{"formula": "amorphous oxide with a metal composition of In:Ga:Zn = 1:1:2", "case": "O atom (neighbours Ga at 1.81 Å (which has 4 O), Ga at 1.89 Å (4 O), Zn at 1.95 Å (4 O); 3.24 Å from the defect) at an O vacancy with one H 2.4 Å away (charge -1; as H on metal; the missing O was bonded to 1 In, 1 Ga and 2 Zn; the metals nearest to the vacant site are Zn at 1.5 Å, Zn at 1.6 Å, In at 2.0 Å, Ga at 3.0 Å and Ga at 3.6 Å)", "xc": "LAK ΔSCF on r2SCAN geometries", "remark": "not checked against measurements; a learned potential made the glass; it may ionize in a larger cell; metals trap two of the electrons, and in HSE06 such forms are almost never as stable as charge +1; includes a lasting rearrangement of the glass; without the cell's charged background, about 0.2 eV higher per unit of positive charge", "O 1s binding energy relative to the average for oxygen in the defect-free film [eV]": 0.17}
{"formula": "H2O* → OH* + H* on Rh(211) already carrying 7.5 × 10¹⁴ O adatoms/cm²", "case": "1.07 nm² cell", "xc": "rev-vdW-DF2", "remark": "this method missed its lab check on clean surfaces' barriers", "forward barrier E_a,fwd, referenced to the adsorbed reactant [eV]": 1.19, "E_a,rev (from separately adsorbed products) [eV]": 1.04, "apparent activation barrier, referenced to the gas-phase reactant [eV]": 0.63, "change in transition-state energy from the clean surface, with both energies relative to the gas [eV]": 0.64}
{"formula": "the reactant complex of the gas-phase ligand exchange Cu(dmap)2 + Al(CH3)3 → Cu(dmap)(CH3) + Al(dmap)(CH3)2", "case": "doublet; dmap: 1-dimethylamino-2-propoxide", "xc": "ωB97X-D3(BJ)", "interatomic distance R(Cu-O) for the bond cleaved during the reaction [Å]": 1.96, "MBO of the Cu–O bond that breaks in the reaction": 0.91, "interatomic distance R(Al-C) for the bond cleaved during the reaction [Å]": 2.02, "MBO of the Al–C bond that breaks in the reaction": 0.94, "separation of the copper and carbon atoms between which the reaction forms a bond [Å]": 2.67, "MBO(Cu–C) for the bond formed during the reaction": 0.14}
{"formula": "diamond(111), with one H on each top C atom, after adsorbing 4.6 H per nm²", "case": "0.88 nm² cell", "xc": "rev-vdW-DF2//r2SCAN+rVV10", "remark": "a rebuilt layer, which a real surface needn't reach; r2SCAN+rVV10 missed its lab check on level shifts", "change in vacuum level on surface modification, aligned to the potential in the slab interior [eV]": 0.00}
{"formula": "cubic BAs", "case": "Cl interstitial, charge +1, no free-carrier scattering, 1e20 defects/cm³", "xc": "r2SCAN + T-matrix and Boltzmann transport", "remark": "this method missed its lab check on dopants that give free carriers; rough, as an atom is too loosely held to be harmonic", "loss of lattice thermal conductivity (LTC) at room temperature [%]": 90, "additional thermal resistivity at room temperature [m K/kW]": 6.1}
{"formula": "reaction Ru(Me-amd)2(CO)2* → Ru(CH3NC(CH3)NCH2)(Me-amd)(CO)2* + H* on Ru(0001) precovered with 5.0 O per nm²", "case": "1.59 nm² cell, Me-amd: N,N'-dimethylacetamidinate", "xc": "optB88-vdW//rev-vdW-DF2", "remark": "the same calculation in rev-vdW-DF2 missed its lab check on clean surfaces' barriers", "forward barrier E_a,fwd, referenced to the adsorbed reactant [eV]": 0.55, "apparent activation barrier, referenced to the gas-phase reactant [eV]": -3.20, "change in transition-state energy from the clean surface, with both energies relative to the gas [eV]": 0.92}
{"formula": "gas-phase protolytic ligand exchange between GaF3 and (CH3)3CNH2 forming Ga((CH3)3CNH)F2 and HF", "xc": "collision-limit rate theory on PBE0-D3(BJ)//ωB97X-D3(BJ)", "remark": "the same calculation in ωB97M-V missed its lab check on rates; no saddle was found, and the real rate may be far lower; the pair may be trapped as a complex", "upper bound on log10(k_∞/cm³ molecule⁻¹ s⁻¹) at 100 °C": -12.1, "upper bound on log10(k_∞/cm³ molecule⁻¹ s⁻¹) at 200 °C": -11.6, "upper bound on log10(k_∞/cm³ molecule⁻¹ s⁻¹) at 300 °C": -11.3, "upper bound on log10(k_∞/cm³ molecule⁻¹ s⁻¹) at 400 °C": -11.1}
{"formula": "Mo(110) with half a monolayer of O adsorbed at three-fold hollows in a (2×1) pattern", "case": "C atom (in C4H9O; bonded to O and 3 C) of reacted Hf(OtBu)4 (split into C12H27HfO3 (on O) and C4H9O (on Mo)), coverage 0.55 per nm²", "xc": "r2SCAN ΔSCF on r2SCAN+rVV10 geometries", "remark": "its lab check passed, but had no case like this; other products may be lower", "C 1s core-level binding energy (CLBE, Fermi-level reference, aligned to one measured peak) [eV]": 286.03}
{"formula": "aqueous cleavage of the Ge-Si bond of Ge(OH)2-Si on an edge of a ten-atom cage cut from silicon and capped with H, as on a (100) face, with Si elsewhere (a cluster model of SiGe) by HF", "case": "3 further explicit waters, etchant at 1 mol/L, associative path", "xc": "ωB97M-V/SMD//B3LYP-D4", "remark": "this method missed its lab check; ωB97M-V's barriers for Ge and SiGe are far above those from measured etch rates", "gas-phase electronic contribution to the activation free energy at 25 °C [kJ mol⁻¹]": 95.0, "continuum solvation contribution to the Gibbs energy of activation at 25 °C [kJ mol⁻¹]": -6.4, "contribution of the zero-point energy change to the free energy of activation at 25 °C [kJ mol⁻¹]": -10.5, "thermal enthalpy contribution to ΔG‡ at 25 °C [kJ mol⁻¹]": -0.1, "entropic component of the activation free energy (−TΔS, 25 °C) [kJ mol⁻¹]": 50.6}
{"formula": "amorphous GaZnO_x (Ga/Zn = 1/2)", "case": "O atom (bonded to 1 Ga and 3 Zn; 3.52 Å from the defect) at an O vacancy (charge +2; the missing O was bonded to 1 Ga and 2 Zn; nearest metals Zn at 1.8 Å, Ga at 1.9 Å, Zn at 2.2 Å, Ga at 3.1 Å and Zn at 3.4 Å)", "xc": "DFT-r2SCAN", "remark": "not checked against measurements; a learned potential made the glass; includes a lasting rearrangement of the glass; without the cell's charged background, about 0.2 eV higher per unit of positive charge; with the core hole its sign may differ", "initial-state O 1s core-level shift (CLS) from the mean O binding energy in the defect-free film [eV]": 0.39, "O 1s binding energy shift in the initial-state approximation, relative to the same atom without the defect [eV]": -0.10}
{"formula": "zinc-blende GaAs", "sg": "F-43m", "case": "Ga on As's site next to Si on As's site, in its lowest form at each charge", "xc": "DFT-HSE06", "remark": "the spin is unsure; it may have changed its form", "thermodynamic transition level 0/-1 above the valence band edge for -2% biaxial strain on (001), in the most stable defect orientation [eV]": 0.311}
{"formula": "anatase TiO2", "sg": "I41/amd", "case": "Co substituting for Ti, charge -1, spin 2, about Cs symmetry, nucleus: Co with 6 O at 1.88 to 2.09 Å, part of the defect and with the most spin", "xc": "DFT-HSE06", "remark": "not checked against measurements", "C_Q(⁵⁹Co) [MHz]": 211, "quadrupolar asymmetry parameter η_Q": 0.03}
{"formula": "cubic Y2O3", "case": "Mn substituting for Y, on the Y site with 6 O neighbours at a mean 2.28 Å, net spin 3 μB at charge +1 and 4 μB at charge 0", "xc": "DD-r2SCAN", "remark": "the carrier changes its orbital on the way; the host also self-traps holes; such barriers missed their lab check, and real ones can be far lower", "classical h⁺ capture barrier (CCD curve crossing, q_initial = 0) [eV]": 0.20, "Marcus barrier for hole capture in charge state 0 [eV]": 0.09}
{"formula": "an O vacancy holding one H in amorphous In-W oxide (In:W = 5:1)", "case": "charge 0, with H bonded to In at 1.80 Å, In at 2.07 Å, and 2.42 Å from the nearest O", "xc": "DFT-r2SCAN", "remark": "a learned potential made the glass", "Bader atomic charge of H [e]": -0.39}
{"formula": "Zn,W-codoped polar orthorhombic Hf0.5Zr0.5O2 (Pca2₁) with 3.12% Zn and 3.12% W on the cation sites", "case": "stress-free, one quasi-random Hf15Zr15ZnWO64 cell", "xc": "DFT (LDA)", "remark": "not checked against measurements", "Hill bulk modulus, B_H [GPa]": 221, "Hill average of the shear modulus, μ_H [GPa]": 108}
{"formula": "gaseous ZnMe(SMe)", "case": "name: (methanethiolato)(methyl)zinc", "xc": "G0W0@ωB97X-D3(BJ)//ωB97X-D3(BJ)", "negative of the energy of occupied level 1 relative to vacuum, counted from the highest, degenerate levels grouped [eV]": 8.8}